Calculated properties

Within r²SCAN+rVV10, a 3-atom Re cluster on bare rutile TiO2(110) (lowest flat-lying form) (remark: depends on the slab's thickness; the flat form isn't level) is found to have a shortest intracluster Re–Re distance of 2.25 angstrom, a shortest adsorbate–O(surface) distance of 1.97 angstrom, a total Bader charge of the cluster of 1.24 e, a total Hirshfeld spin moment of the cluster of 0.8 μB and a cluster–support adhesion energy, E_adh (gas-phase cluster fixed in the adsorbed geometry as reference, positive for binding) of 7.25 eV.
Within r²SCAN-D4/SMD//B3LYP-D4, the acetic acid-assisted hydrolysis of the Si-N bond of Si(NH2)3-N(SiH3)2 (a cluster model of silicon nitride) in aqueous solution (3 extra explicit H2O, [etchant] = 1 M, associative pathway) (remark: this method missed its lab check; probably overstates the barrier, as another protonated group would leave first; ωB97M-V's Si-N barriers are far below those from measured etch rates) is found to have a Δ‡G at 25 °C (greatest increase from the reactants or any preceding local minimum, counting those off the path) of 59.3 kJ/mol and a log10 of the Eyring rate constant per bond (s⁻¹) at 25 °C and 1 M etchant of 2.4.
Cr incorporated on the B sublattice in c-BN (charge -2, spin 5/2, about Td symmetry, nucleus: N with 4 B at 1.55 to 1.59 Å, 3.0 Å from the atom with the most spin, mean of 12 alike) was studied in HSE06, where its isotropic part of the nitrogen-14 hyperfine tensor equals 1.66 MHz, its nitrogen-14 anisotropic hyperfine parameter (A∥ − a)/2 equals 0.22 MHz, its ¹⁴N nuclear quadrupole coupling constant equals -0.18 MHz, its η_EFG equals 0.22, its net unpaired spin inside the atomic Voronoi polyhedron equals 0.014 electrons and its spin-up minus spin-down s occupation in the atom's PAW sphere equals 0.002 electrons.
Zn incorporated on the Cu sublattice next to an O vacancy in cuprite (Cu2O) (ground-state structure at each charge state q) was studied in HSE06 (remark: not checked against measurements), where its relaxation volume ΔV_rel of the 0 charge state equals -13.9 Å³.
the reaction CH3CH2OH* + O* → CH3CH2O* + OH* on Ru(0001) precovered with 9.8 O per nm² (1.02 nm² cell) was studied in optB88-vdW//rev-vdW-DF2 (remark: not checked against measurements), where its reaction energy with each species adsorbed separately equals 0.22 eV.
Within HSE06 on r²SCAN geometries, a Zn atom (bonded to 5 O; 3.72 Å from the defect) at an O vacancy (charge 0; the missing O was bonded to 1 Ga and 3 Zn; nearest metals Zn at 1.5 Å, Zn at 1.6 Å, Zn at 1.6 Å, Ga at 2.6 Å and Zn at 3.2 Å) in gallium zinc oxide (amorphous, 1 Ga per 5 Zn) (remark: such values missed their lab check; a learned potential made the glass) is found to have a ⁶⁷Zn quadrupolar coupling constant C_Q of -9.2 MHz.
Within r²SCAN with semicore states, an In atom (bonded to 6 O at 2.08 to 2.43 Å) in amorphous In-Ga-Zn oxide (In:Ga:Zn = 2:1:2) (defect-free, quenched sample 7) (remark: such values missed their lab check, which had only other elements; a learned potential made the glass) is found to have a nuclear quadrupole interaction constant C_Q(¹¹⁵In) of -245 MHz.
Within CCSD(T)//ωB97X-D3(BJ), the reaction of NbCl5 with PH3 to form Nb(PH2)Cl4 and HCl in the gas phase (remark: the same calculation in ωB97M-V missed its lab check on activation energies; its basis overbinds saddles with such heavy atoms, so the barrier is probably too low) is found to have a H(TS) − H(separated reactants) at 298 K on the singlet (S = 0) surface of 83.2 kJ/mol.
Within ωB97M-V/SMD//B3LYP-D4, the first activated complex in the rupture of the Si-O bond of the SiO2 model cluster Si(OH)2F-OSi(OH)3 by the F⁻ anion in aqueous medium (no further explicit waters, etchant at 1 mol/L, associative path; at this point: Si-F forms) is found to have a Wiberg bond index of the Si–O bond to the leaving group of 0.71, a central Si atomic charge (IAO) of 1.98 e, a leaving O atom charge (IAO) of -1.03 e and a Wiberg index for the partially formed Si-F bond of 0.18.
Within HSE06-D3(BJ) on r²SCAN+rVV10 geometries, single Se atom on free-standing 1L h-BN with a 21.8° 5–7 tilt grain boundary and B–B bonds (where it lands from above, the relaxed defect's two sides differing and one being called the upper) (remark: bonds of the sheet break open; the gap may be that of the cell's other boundary) is found to have a calculated gap between the highest occupied and lowest unoccupied states at Γ for a sheet supercell of 96 atoms of 3.71 eV.
Rh on In's site in zinc-blende InP (space group F-43m) (net spin 2 μB at charge 0 and 3 μB at charge -1) was studied in HSE06 (remark: the spin is unsure), where its configuration-coordinate difference ΔQ between the q = 0 and q = -1 equilibrium geometries equals 2.51 amu^½ Å and its largest shift in atomic position between the relaxed 0 and -1 charge states equals 0.13 angstrom.
Pb incorporated on the Ga sublattice in Ga7AlAs8 (space group #216) (ordered compound, not a random alloy, Wyckoff site 4a, 4 × As at d_avg = 2.46 Å) was studied in DD-RSH-CAM, where its nearest-neighbour Pb–As distance, charge state +1 equals 2.64 angstrom, its lead displacement from the lattice site in the +1 charge state equals 0.05 angstrom, its nearest-neighbour Pb–As distance, charge state 0 equals 2.69 angstrom, its lead displacement from the lattice site in the 0 charge state equals 0.04 angstrom, its nearest-neighbour Pb–As distance, charge state -1 equals 2.78 angstrom and its lead displacement from the lattice site in the -1 charge state equals 0.59 angstrom.
SiHCl3 adsorbed on Ni/Si-terminated NiSi(010) (axes b < a < c) was studied in rev-vdW-DF2 (remark: this method missed its lab check; some starts fell apart, so it may be short-lived), where its adsorption energy, with more negative values meaning stronger binding equals -1.02 eV and its E_f [HCl(g)/SiH4(g)/H2(g) reference] equals -3.44 eV.
S incorporated on the N sublattice next to a N vacancy in wurtzite AlN (space group #186) (charge -1, spin 1/2, about C1 symmetry, nucleus: N with 4 Al at 1.84 to 1.93 Å, 4.37 Å from the atom with the most spin) was studied in HSE06, where its ¹⁴N A-tensor eigenvalue of smallest magnitude equals 16.2 MHz, its nitrogen-14 hyperfine interaction tensor eigenvalue with the middle absolute value equals 16.3 MHz, its ¹⁴N hyperfine A-tensor eigenvalue with the largest absolute value equals 20.9 MHz and its core-polarization contribution to the ¹⁴N isotropic hyperfine coupling constant equals -1.13 MHz.
Within HSE06, Y incorporated on the Zr sublattice next to Y incorporated on the Zr sublattice in HfZrO4 (space group #7) (atomically ordered alloy, global-minimum geometry for each charge state q) (remark: the pair may not be bound; not checked against measurements) is found to have an Ω_rel for q = -2 with EF at the valence-band maximum of 14.0 Å³, a relaxation volume for q = -2, EF at the CBM of 10.5 Å³, a biaxial strain coefficient of the formation energy ((001) plane, tensile strain positive) in charge state -2, Fermi energy at the valence-band maximum of -228 meV/% and a dE^f/dε under [100] uniaxial tension, charge state -2, EF = EV of -15 meV/%.
Within HSE06 on r²SCAN geometries, a Zn atom (bonded to 4 O; to 5 O without the defect; 2.20 Å from the defect) at an O vacancy (charge 0; the missing O was bonded to 1 In, 1 Ga and 1 Zn; nearest metals Ga at 1.5 Å, In at 1.6 Å, Zn at 2.2 Å, Ga at 3.3 Å and Ga at 3.6 Å) in a-InGaZnO (In:Ga:Zn = 1:4:1) (remark: such values missed their lab check; a learned potential made the glass) is found to have a ⁶⁷Zn quadrupolar coupling constant C_Q of -10.1 MHz.
Within LAK on r²SCAN geometries, an O atom (bonded to 3 In and 1 Zn; 3.16 Å from the defect) at an O vacancy holding one H (charge +1; as H on metal; the missing O was bonded to 3 In; nearest metals In at 1.9 Å, In at 2.3 Å, In at 2.6 Å, Zn at 3.3 Å and Zn at 3.3 Å) in indium zinc oxide (amorphous, 1 In per 1 Zn) (remark: such values missed their lab check; a learned potential made the glass; includes a lasting rearrangement of the glass) is found to have a C_Q (e²qQ/h) of ¹⁷O of 2.58 MHz.
The band of the umbrella of CH3 bonded to N (2 modes per cell) at the reacting site before the step O-H* + O-SiMe2(NMe2)* → (O)2SiMe2* + HNMe2 (earlier: SiMe2(NMe2)2 binds at O-H and loses NMe2 as HNMe2) on hydroxyl-terminated α-Al2O3(0001) (15.3 μ-OH/nm²) (1.4 nm² per periodic cell) was studied in PBEsol (remark: not checked against measurements), where its IR intensity per cell with the field normal to the surface equals 0.3 km/mol.
Ir incorporated on the Ti sublattice in cubic SrTiO3 was studied in r2SCAN, where its nearest-neighbour Ir–O distance, charge state 0 equals 1.97 angstrom, its iridium displacement from the lattice site in the 0 charge state equals 0.01 angstrom, its nearest-neighbour Ir–O distance, charge state -1 equals 2.02 angstrom and its iridium displacement from the lattice site in the -1 charge state equals 0.00 angstrom.
Nb on Ga's site in zinc-blende GaAs (space group F-43m) (charge +1, 1 unpaired electron, no free-carrier scattering, 1e20 defects/cm³) was studied in HSE06 (partly with r²SCAN force constants) + T-matrix and Boltzmann transport (remark: the same calculation in r2SCAN missed its lab check on dopants that give free carriers; the defect's scattering is probably a little low; leaves out scattering by the defect's spin or reorientation; from a small supercell, whose images affect the defect strongly), where its drop in κ_lat at room temperature equals 41 % and its Δ(1/κ) at room temperature equals 15 m K/kW.
Within r2SCAN, an O atom (bonded to 3 Ga; 2.64 Å from the defect) at an O vacancy (charge +2; the missing O was bonded to 3 Ga; nearest metals Ga at 1.6 Å, Ga at 2.5 Å, Ga at 2.7 Å, Ga at 3.2 Å and Ga at 3.3 Å) in amorphous form of Ga2O3 (remark: not checked against measurements; a learned potential made the glass; without the cell's charged background, about 0.2 eV higher per unit of positive charge; with the core hole its sign may differ) is found to have an initial-state O 1s core-level shift (CLS) from the mean O binding energy in the defect-free film of 0.51 eV and a defect-induced initial-state shift in the O 1s binding energy of the same atom of 0.79 eV.
S hopping between interstitial positions in ZrSi2 (space group #63) (equilibrium configuration S replacing Si (host Si ejected), highest transition state on the [100] path, 4 Si and 3 Zr nearest neighbours, Si sublattice displaced off ideal sites) was studied in r2SCAN, where its ħω_min of the three S normal modes (frozen host) equals 22 meV, its S vibrational energy ħω (middle of three modes, frozen host lattice) equals 26 meV and its vibrational quantum hν of S in a rigid host (stiffest of three modes) equals 29 meV.
The band of the Rh-O stretch of O bonded to Mo and Rh (one mode per cell) at the reacting site after the step MoO2Cl* → MoO2* + Cl* (earlier: MoO2Cl2 dissociates at its bond to Cl) on clean Rh(111) (1.0 nm² per periodic cell) was studied in r²SCAN+rVV10 (remark: the product may have lower forms), where its average bond length for the stretching mode equals 2.098 angstrom and its bond-parallel Cartesian force constant k∥ between the two bonded atoms equals 4.4 eV/Å².
Within HSE06 on r²SCAN geometries, an H atom (neighbours In at 1.75 Å (which has 5 O); nearest O at 2.72 and 2.82 Å) at an O vacancy holding one H (charge -1; as H on metal; the missing O was bonded to 4 In; nearest metals In at 2.0 Å, In at 2.5 Å, In at 2.5 Å, Ga at 2.7 Å and In at 3.2 Å) in a-InGaZnO (In:Ga:Zn = 10:1:1) (remark: such values missed their lab check, which had only other elements; a learned potential made the glass; it may ionize in a larger cell; metals trap two of the electrons, and in HSE06 such forms are almost never as stable as charge +1; includes a lasting rearrangement of the glass) is found to have a ²H quadrupolar coupling constant (C_Q) of 0.058 MHz and a quadrupolar asymmetry of 0.03.